| Crystal | Case | Functional | Remark | Shift on doping of the fourth-lowest level into which the valence band edge splits [eV] | Spectral weight of the fourth-lowest level into which the valence band edge splits [%] |
|---|---|---|---|---|---|
| Zn2SnO4 (P4122):Cl_O 6.25%, 3.1×10²¹ cm⁻³ | periodic array of neutral dopants, site beside 3 Zn and 1 Sn, at the undoped r2SCAN lattice, no spin-orbit coupling | HSE06 on r²SCAN geometries | not checked against measurements | 0.045 | 29 |
| InGaZnO4 (R3m) with P on 11.1% of the In sites (1.4×10²¹ cm⁻³) | crystal with Ga and Zn in separate layers, periodic array of neutral dopants, at the undoped r2SCAN lattice, site symmetry m, no spin-orbit coupling | HSE06 on r²SCAN geometries | not checked against measurements; another form is close in energy, and other methods may prefer it | 0.118 | 15 |